Ca2ZrFeO6 [Fm-3m], fixed Sr2ZrFeO6 cell | DFT-PBE | DOS within ~0.2 eV of EF: 0.370 states/eV per atom | near-EF spin polarization: -100 % | maximum spin magnetic moment on a single atom: 1.692 μB
WSnS2Se2 [P-6m2] | SCAN | DOS within ~0.2 eV of EF: 0.290 states/eV per atom